Calculated properties

The neutral point defect v_Si in TaSi₂C₃ [I4̄m2, No. 119] (30-atom cell, from the pure elements) was studied in PBEsol, where its defect formation energy equals 3.88 eV.